When Si on the Ge site in Nb4GeC2Sb (P-6m2) (1/4 substitution) is calculated with r2SCAN+rVV10, the DOS near EF (about ±0.4 eV) is 0.436 states/eV per atom.
When CoCu3Au4In4 (P2/m) is calculated with vdW-DF-cx, the DOS near EF (about ±0.4 eV) is 0.400 states/eV per atom.
We ran PBEsol on a neutral O vacancy (4-fold site) in BiRu3O6 (R3) (30-atom cell) and found that its DOS near EF (about ±0.4 eV) is 0.657 states/eV per atom.
When CoPt3Ni4 intermetallic (C2) is calculated with r²SCAN, the DOS near EF (about ±0.4 eV) is 0.953 states/eV per atom, the spin polarization near EF is -69.94 % and the highest spin moment of any atom is 2.198 Bohr magnetons.
We ran r²SCAN on a neutral Ba interstitial in BaScV2O8 (P-3m1) (36-atom cell) and found that its DOS near EF (about ±0.4 eV) is 0.474 states/eV per atom, its spin polarization near EF is -18.29 %, its net spin magnetic moment per cell is 0.957 Bohr magnetons and its highest spin moment of any atom is 0.103 Bohr magnetons.
We ran SCAN+rVV10 on a neutral H interstitial defect in LaCu5 intermetallic (F-43m) (supercell of 24 atoms) and found that its DOS near EF (about ±0.4 eV) is 0.414 states/eV per atom.
When Cd on the Al site in LiMoOsAl intermetallic (F-43m) (1/8 substitution) is calculated with r2SCAN+SOC, the DOS near EF (about ±0.4 eV) is 0.309 states/eV per atom.
We ran PBEsol on La8SbPTe6 (C2/m) and found that its DOS near EF (about ±0.4 eV) is 0.578 states/eV per atom and its La4PTe3–La4SbTe3 mixing energy (R-3m endmembers as reference) is 5.206 meV/atom.